Calculated properties

Co [Fm-3m], (111) slab, 6.0 Å thin film / DFT-PBEsol / workfunction 5.16 eV [lab value: Co (fcc, Fm-3m): work function = 5 eV]
Ta2Nb2Ru [C2/m] / HISS (remark: doubtful: it includes the strain energy of another functional's geometry) / alloy formation enthalpy from the R-3m parent compounds Nb4Ru and Ta4Ru -67.25 meV atom⁻¹
TiPtS4 [P-3m1], neutral S monovacancy (site 1 of 4), pure-element reservoirs, 36-atom supercell / rVV10 / ΔEf 2.07 eV
FeRhCo2 [I-4m2], (100) surface, 7.2 Å film / DFT-PBEsol / magnetic moment per atom 1.76 μ_B/atom
Ba4SnP [P4/mmm], (101) slab, 13.7 Å thin film / DFT-HSE06 / workfunction 1.67 eV
La5Ag3 [P4/mmm], (110) slab, 8.0 Å thin film / MACE-MPA-0 (machine-learned potential) / E_surf 0.68 J m-2
Sr2PtZn [P21/m], (100) surface, 17.3 Å film / HISS (remark: doubtful: it includes the strain energy of another functional's geometry) / E_surf 0.50 J m-2
AgSb3 [R-3m], (10-10) surface, 12.1 Å film / DFT-r2SCAN / E_surf 0.36 J m-2
V2Sn2S3Se5, neutral Se monovacancy (site 1 of 5) in a sheet, 36-atom simulation cell / DFT-HSE06 / computed largest energy gap near the Fermi level 0.936 eV / net spin magnetic moment per cell 8 μB / largest atomic spin magnetic moment 1.601 μB
In2Al3P2As3 [Imm2], (100) slab, 6.1 Å thin film / DFT-HSE06 / mean distance to the closest neighbouring atom 2.448 Å / slab thickness between the outermost nuclei 4.825 Å / shortest interatomic distance 2.352 Å
Cd3Zn2SeTe4 [Imm2], (010) slab, 4.4 Å thin film / DFT-HSE06 / computed minimum vertical band gap 2.392 eV
ordered Cd0.75Zn0.25Te [Pm], neutral Cd-on-Zn antisite, pure-element reservoirs, 32-atom supercell / N12 (remark: doubtful: it includes the strain energy of another functional's geometry) / ΔEf -0.07 eV